r²SCAN on r²SCAN+rVV10 geometries gives a C atom (bonded to H, 2 C and Pt; one of 4 alike) of gaseous (1,5-cyclooctadiene)dimethylplatinum (PtMe2(cod)) (gas phase, single molecule) a Bader charge on C in the ground state of -0.05 e, an atoms-in-molecules (AIM) charge on C with the core vacancy present and its charge counted of -1.17 e and an initial-state ΔBE(C 1s) range across like atoms (max − min) of 0.06 eV.
r²SCAN on r²SCAN+rVV10 geometries gives a C atom (in C4F6; bonded to 2 F and C, and to C of the surface) of reacted hexafluorobutadiene (turned into C5H3F6 (with CH3 from the slab, on Si)) on α-cristobalite SiO<sub>2</sub> (101) with a trimethylsiloxy grafting density of 2.4 nm⁻² and a surface OH density of 2.4 nm⁻² (surface concentration Γ = 0.61 nm⁻²) (remark: one of several forms of this termination; other products may be lower) a Bader charge on C in the ground state of 1.09 e, an atoms-in-molecules (AIM) charge on C with the core vacancy present and its charge counted of 0.16 e and a gain in QTAIM electron population of the adsorbate due to the core hole (exaggerates the charge transfer) of 0.63.
r²SCAN on r²SCAN+rVV10 geometries predicts that a C atom (in CF2; bonded to 2 F, and to 2 Si of the surface) of reacted CF3 (split into CF2 (on Si) and F (on Si)) on bare NiSi(010), in the setting Pnma, whose b is the shortest axis (coverage 0.89 per nm²) (remark: the thin slab distorts; the surface is metastable, as it has a lower form; other products may be lower) has a Bader charge on C in the ground state of 0.09 e, an atoms-in-molecules (AIM) charge on C with the core vacancy present and its charge counted of -0.21 e and a gain in QTAIM electron population of the adsorbate due to the core hole (exaggerates the charge transfer) of 0.68.
r²SCAN on r²SCAN+rVV10 geometries gives a C atom (bonded to 3 H and Si) of intact adsorbed SiMeCl3 on clean (110) surface of RuAl (surface concentration Γ = 1.00 nm⁻²) (remark: at best metastable, as a reacted form is lower) a Bader charge on C in the ground state of -0.86 e, an atoms-in-molecules (AIM) charge on C with the core vacancy present and its charge counted of -1.47 e and a gain in QTAIM electron population of the adsorbate due to the core hole (exaggerates the charge transfer) of 0.43.
r²SCAN on r²SCAN+rVV10 geometries gives a C atom (in CH3; bonded to 3 H, and to O of the surface) of reacted CH2 (turned into CH3 (with H from the slab, on O)) on a-HfO<sub>2</sub> with OH coverage of 6.7 nm⁻² (surface concentration Γ = 0.84 nm⁻²) (remark: one small patch, and a learned potential made the glass; other products may be lower) a Bader charge on C in the ground state of 0.53 e, an atoms-in-molecules (AIM) charge on C with the core vacancy present and its charge counted of -0.59 e and a gain in QTAIM electron population of the adsorbate due to the core hole (exaggerates the charge transfer) of 0.63.
r²SCAN on r²SCAN+rVV10 geometries predicts that a C atom (in C5H5Mg; bonded to H, 2 C and Mg; one of 5 alike) of the adsorbed product of the step Si-H* + MgCp2 → Si-Mg(C5H5)* + CpH on H/Si(100)-(2×1) (1 ML, one H per dimer atom) (surface concentration Γ = 0.85 nm⁻²) (remark: the product may have lower forms) has a Bader charge on C in the ground state of -0.19 e, an atoms-in-molecules (AIM) charge on C with the core vacancy present and its charge counted of -1.26 e and a gain in QTAIM electron population of the adsorbate due to the core hole (exaggerates the charge transfer) of 0.18.
r²SCAN on r²SCAN+rVV10 geometries predicts that a C atom (bonded to O and 2 C, and to Co of the surface) of intact adsorbed acetylacetone (enol) on bare CoSi2(111), ending in a Si-Co-Si trilayer (coverage 0.91 per nm²) has a Bader charge on C in the ground state of 0.26 e, an atoms-in-molecules (AIM) charge on C with the core vacancy present and its charge counted of -0.58 e and a gain in QTAIM electron population of the adsorbate due to the core hole (exaggerates the charge transfer) of 0.74.
r²SCAN on r²SCAN+rVV10 geometries predicts that a C atom (bonded to 3 H and N; one of 8 alike) of intact adsorbed Hf(NMe2)4 on a-InGaZnO<sub>4</sub> with OH coverage of 6.9 nm⁻² (surface concentration Γ = 0.86 nm⁻²) (remark: one small patch, and a learned potential made the glass; the surface is metastable, as it has a lower form) has a Bader charge on C in the ground state of 0.40 e, an atoms-in-molecules (AIM) charge on C with the core vacancy present and its charge counted of -0.75 e, a gain in QTAIM electron population of the adsorbate due to the core hole (exaggerates the charge transfer) of 0.14 and an initial-state ΔBE(C 1s) range across like atoms (max − min) of 0.65 eV.